First-principles data

Mg2Hg2Te3Se [Cm]; SevenNet-0 (machine-learned potential); polycrystalline shear wave velocity: 1.424 km/s; Debye temperature from elastic wave velocities: 147.8 K
intermetallic MgScTi [P4/nmm]; optB88-vdW; DOS near EF (about ±0.2 eV): 1.208 states/eV per atom
AuAlTe2 (gold aluminum telluride) [I-42d]; r2SCAN+SOC; formation energy per atom: -0.33 eV per atom
AgSbS [C2/m], P = 1.5 GPa; PET-MAD-S 1.6+D3(BJ) (machine-learned potential); softest optical mode frequency at q = 0 (negative if unstable): 35.89 cm-1